| compound | space group | system | theory | substitutional energy [eV] |
|---|---|---|---|---|
| CaSc$_{2}$O$_{4}$ | Cmcm, orthorhombic | Cd at the Ca position, 1 in 6 | PET-OMAD-S (machine-learned potential) | 4.34 |